[r2SCAN] Ge3Si2O(PO4)6 (P-31c): Ge c-axis RMS displacement at 298 K = 0.066 Å, √⟨u_⊥c²⟩ of Ge at 298 K = 0.065 Å, Si c-axis RMS displacement at 298 K = 0.067 Å, √⟨u_⊥c²⟩ of Si at 298 K = 0.064 Å, P c-axis RMS displacement at 298 K = 0.070 Å, √⟨u_⊥c²⟩ of P at 298 K = 0.064 Å
[r2SCAN] Na3POS3 (Cmc21): max. longitudinal piezo coefficient e = 0.34 C m⁻², maximum longitudinal piezoelectric strain coefficient = 9.1 pC/N, max. shear d coefficient = 12.7 pC/N, magnitude of the piezoelectric charge constant under hydrostatic pressure = 0.2 pC/N, maximum longitudinal piezoelectric voltage coefficient = 163 mV m/N, largest electromechanical coupling k_t² = 3.9 %
[r2SCAN+SOC] Sm4N2S3 (C2/m): ni at 900 K = 1e+16 cm⁻³
[r2SCAN] CuMg2InS4 (I-42m): percent expansion of the a axis for 1% volume expansion = 0.34, Δc/c0 in percent at a ΔV/V0 of 1% = 0.33
[r2SCAN+SOC] Sr3AlAs3 (Cmce), holes (remark: The undoped crystal's own electrons and holes change the coefficient by 10 μV/K or more up to 10¹⁸ per cm³ at 900 K, and the second set's often at heavier doping and lower temperature too. Those values hang on the gap, and on giving electrons and holes the same relaxation time. r2SCAN usually makes a gap too narrow. HSE06 gives these bands a gap of 1.52 eV): absolute Seebeck coefficient S(T = 300 K) at doping level N = 1e+18 cm⁻³ = 523 uV/K, absolute Seebeck coefficient S(T = 300 K) at doping level N = 1e+19 cm⁻³ = 329 uV/K, absolute Seebeck coefficient S(T = 300 K) at doping level N = 1e+20 cm⁻³ = 162 uV/K, absolute Seebeck coefficient S(T = 300 K) at doping level N = 1e+21 cm⁻³ = 59 uV/K
[r2SCAN+rVV10] vacancy-ordered double perovskite Rb2ZrCl6 (Fm-3m) (remark: without LO-TO splitting): top zone-centre optical mode = 335 cm^-1
[HSE06+SOC] Cs3GeF7 (P4/mbm), electrons as charge carriers: absolute Seebeck coefficient S(T = 600 K) at doping level N = 1e+18 cm⁻³ = -499 uV/K, absolute Seebeck coefficient S(T = 600 K) at doping level N = 1e+19 cm⁻³ = -303 uV/K, absolute Seebeck coefficient S(T = 600 K) at doping level N = 1e+20 cm⁻³ = -128 uV/K
[r2SCAN] Heusler Fe2TiAl: slope of ω(P) for the highest-energy phonon = 5.1 cm-1/GPa, Grüneisen constant of the highest-frequency vibration = 1.72, min. Grüneisen γ (modes ≥ 50 cm-1) = 1.43, bulk modulus = 118 GPa
[r2SCAN+U] Ba4NiO6 (R-3c): E above hull = 57 meV atom⁻¹, volumetric mass density = 6.30 g cm⁻³
[r2SCAN+SOC] InTiSbO6 (P-31c), holes (remark: The holes are so heavy that they may hop rather than move in bands, which the calculation assumes): absolute Seebeck coefficient S(T = 900 K) at doping level N = 1e+18 cm⁻³ = 898 uV/K, absolute Seebeck coefficient S(T = 900 K) at doping level N = 1e+19 cm⁻³ = 700 uV/K, absolute Seebeck coefficient S(T = 900 K) at doping level N = 1e+20 cm⁻³ = 501 uV/K, absolute Seebeck coefficient S(T = 900 K) at doping level N = 1e+21 cm⁻³ = 302 uV/K
[r2SCAN] Nb2Cr4Si5 (Ibam) (remark: has imaginary modes; without LO-TO splitting): top zone-centre optical mode = 517 cm^-1
[r2SCAN] BaYInO4 (P21/c): root-mean-square displacement of Ba along one axis at 298 K = 0.089 Å, root-mean-square displacement of Y along one axis at 298 K = 0.070 Å, root-mean-square displacement of In along one axis at 298 K = 0.067 Å, root-mean-square displacement of O along one axis at 298 K = 0.093 Å